First-principles data

NaAu3Se2 [P-3m1]
functional: MACE-MPA-0 (machine-learned potential)
elastic constant C11: 19.29 GPa
elastic constant C12: 23.33 GPa
elastic constant C13: 12.89 GPa
elastic constant C33: 18.38 GPa
elastic constant C44: 8.35 GPa

TaWGe2 [P4/mmm]
functional: MACE-MPA-0 (machine-learned potential)
elastic constant C11: 169.6 GPa
elastic constant C12: 186.2 GPa
elastic constant C13: 44.25 GPa
elastic constant C33: 368.8 GPa
elastic constant C44: 10.07 GPa

tetragonal HfZr₂Se₆ [I4/mmm]
functional: MACE-MPA-0 (machine-learned potential)
elastic constant C11: 82.39 GPa
elastic constant C12: 93.86 GPa
elastic constant C13: 61.93 GPa
elastic constant C33: 113.0 GPa
elastic constant C44: -5.05 GPa

cubic disilver oxide [Pn3̄m]
functional: PBEsol
elastic constant C11: 89.31 GPa
elastic constant C12: 87.13 GPa
elastic constant C44: -2.05 GPa

trigonal YbIn₂Sb₂ [P3̄m1]
functional: PBEsol
remark: doubtful: the cell is unstable against strain in DFT
elastic constant C11: 47.73 GPa
elastic constant C12: 28.46 GPa
elastic constant C13: 30.69 GPa
elastic constant C33: 47.92 GPa
elastic constant C44: -70.56 GPa

CuSbTe2 [R3m]
functional: PET-OMat-S (machine-learned potential)
elastic constant C11: 40.51 GPa
elastic constant C12: 33.80 GPa
elastic constant C13: 31.84 GPa
elastic constant C33: 64.32 GPa
elastic constant C44: -13.15 GPa

cubic WRhCd₂ [Fm3̄m]
functional: MACE-MPA-0 (machine-learned potential)
remark: doubtful: the cell is unstable against strain in DFT
elastic constant C11: 133.0 GPa
elastic constant C12: 138.3 GPa
elastic constant C44: 107.6 GPa

β-titanium
functional: PBEsol
remark: doubtful: the cell is unstable against strain in DFT
elastic constant C11: 101.7 GPa
elastic constant C12: 119.1 GPa
elastic constant C44: 40.74 GPa

rhombohedral MgPdO₂ [R3̄m]
functional: MACE-MPA-0 (machine-learned potential)
elastic constant C11: 112.4 GPa
elastic constant C12: 185.0 GPa
elastic constant C13: 114.8 GPa
elastic constant C33: 223.2 GPa
elastic constant C44: -940.0 GPa

B2 MgLa
functional: PET-OMAD-S (machine-learned potential)
elastic constant C11: 32.82 GPa
elastic constant C12: 33.81 GPa
elastic constant C44: 27.85 GPa

hexagonal LaYH₆O₆ [P6̄]
functional: PBEsol
remark: doubtful: the cell is unstable against strain in DFT
elastic constant C11: 106.5 GPa
elastic constant C12: 45.73 GPa
elastic constant C13: 53.73 GPa
elastic constant C33: 152.2 GPa
elastic constant C44: -94.63 GPa

Pb2SSe [P3m1]
functional: PET-MAD-S 1.6 (machine-learned potential)
elastic constant C11: 45.51 GPa
elastic constant C12: 53.76 GPa
elastic constant C13: 9.16 GPa
elastic constant C33: 73.40 GPa
elastic constant C44: 10.32 GPa

trigonal TaVN₂ [P3m1]
functional: PET-OMAD-S (machine-learned potential)
elastic constant C11: 230.0 GPa
elastic constant C12: 243.8 GPa
elastic constant C13: 227.2 GPa
elastic constant C33: 434.6 GPa
elastic constant C44: -445.2 GPa

tetragonal RbCuVN₂ [P4̄m2]
functional: MACE-MPA-0 (machine-learned potential)
elastic constant C11: 126.7 GPa
elastic constant C12: 65.54 GPa
elastic constant C13: 16.04 GPa
elastic constant C33: 75.34 GPa
elastic constant C44: -24.46 GPa

Fe8PtNi3 [P-3m1]
functional: MACE-MPA-0 (machine-learned potential)
elastic constant C11: 247.6 GPa
elastic constant C12: 121.3 GPa
elastic constant C13: 88.09 GPa
elastic constant C33: 263.8 GPa
elastic constant C44: 28.68 GPa

cubic Pt₂AgCu [Fm3̄m]
functional: EAM (force field)
elastic constant C11: 84.44 GPa
elastic constant C12: 155.1 GPa
elastic constant C44: 53.36 GPa

trigonal AuCrTe₂ [P3̄m1]
functional: PET-OMat-S (machine-learned potential)
elastic constant C11: 86.66 GPa
elastic constant C12: 55.35 GPa
elastic constant C13: 51.17 GPa
elastic constant C33: 82.64 GPa
elastic constant C44: 2.34 GPa

KLiNb2O6 [R3]
functional: MACE-MPA-0+D3(BJ) (machine-learned potential)
elastic constant C11: 124.0 GPa
elastic constant C12: 21.17 GPa
elastic constant C13: 34.67 GPa
elastic constant C33: 183.8 GPa
elastic constant C44: -12.30 GPa

cubic Cs₂CuScI₆ [Fm3̄m]
functional: PBE
remark: doubtful: the cell is unstable against strain in DFT
elastic constant C11: 15.14 GPa
elastic constant C12: 22.49 GPa
elastic constant C44: 11.20 GPa

rhombohedral PtPdNi₄ [R3̄m]
functional: EAM (force field)
elastic constant C11: 249.8 GPa
elastic constant C12: 126.8 GPa
elastic constant C13: 17.94 GPa
elastic constant C33: 320.7 GPa
elastic constant C44: -35.09 GPa

cubic GeAl₂O₄ [Fd3̄m]
functional: PBEsol
remark: doubtful: the cell is unstable against strain in DFT
elastic constant C11: 220.0 GPa
elastic constant C12: 147.7 GPa
elastic constant C44: -50.06 GPa

rhombohedral silver metaantimonate [R3̄], lattice fixed to that of NaSbO₃
functional: CHGNet 0.3.0 (machine-learned potential)
elastic constant C11: 161.5 GPa
elastic constant C12: 105.3 GPa
elastic constant C13: 78.54 GPa
elastic constant C33: 93.66 GPa
elastic constant C44: -19.14 GPa

B2 NiZn
functional: LDA
remark: doubtful: the cell is unstable against strain in DFT
elastic constant C11: 216.5 GPa
elastic constant C12: 218.2 GPa
elastic constant C44: 140.6 GPa

In2AuBi [F-43m]
functional: PET-OMat-S (machine-learned potential)
elastic constant C11: 38.62 GPa
elastic constant C12: 46.68 GPa
elastic constant C44: -9.89 GPa

trigonal Pb₂SbCl [P3m1]
functional: PBE
elastic constant C11: 37.33 GPa
elastic constant C12: 17.78 GPa
elastic constant C13: 16.57 GPa
elastic constant C33: 22.13 GPa
elastic constant C44: -2.03 GPa

rhombohedral SnSb₂O₆ [R3]
functional: r²SCAN+rVV10
elastic constant C11: 80.11 GPa
elastic constant C12: 73.75 GPa
elastic constant C13: 10.38 GPa
elastic constant C33: 161.2 GPa
elastic constant C44: 24.01 GPa

BiNbTe2 [P-3m1]
functional: PET-OMAD-S (machine-learned potential)
elastic constant C11: 91.11 GPa
elastic constant C12: 39.28 GPa
elastic constant C13: 20.07 GPa
elastic constant C33: 71.75 GPa
elastic constant C44: -8.11 GPa

tetragonal Mn₂HF [P4̄m2]
functional: MACE-MPA-0 (machine-learned potential)
remark: doubtful: it relaxed to a cell whose proportions differ from the given one's by over 8%
elastic constant C11: 40.40 GPa
elastic constant C12: 17.68 GPa
elastic constant C13: 31.11 GPa
elastic constant C33: 121.8 GPa
elastic constant C44: -135.3 GPa

rock-salt VN [Fm-3m]
functional: PBE
remark: doubtful
elastic constant C11: 618.9 GPa
experiment: VN (cubic, Fm-3m): C11 = 530 GPa (epitaxial single-crystal film on MgO(001), 1.2 um thick, SAW velocity directional variation)

hexagonal LaZn₃PAs₂ [P6̄m2]
functional: PET-MAD-S 1.6 (machine-learned potential)
elastic constant C11: 70.37 GPa
elastic constant C12: 47.44 GPa
elastic constant C13: 10.57 GPa
elastic constant C33: 180.8 GPa
elastic constant C44: -1.38 GPa

hexagonal Ba₆GeN₂Te [P6̄m2]
functional: MACE-MPA-0 (machine-learned potential)
elastic constant C11: 33.60 GPa
elastic constant C12: 14.85 GPa
elastic constant C13: -0.28 GPa
elastic constant C33: 43.06 GPa
elastic constant C44: -29.30 GPa

tetragonal Hf₅SiN₈ [I4̄]
functional: PET-OMat-S (machine-learned potential)
elastic constant C11: -675.4 GPa
elastic constant C12: 961.5 GPa
elastic constant C13: 47.86 GPa
elastic constant C33: 188.6 GPa
elastic constant C44: 61.89 GPa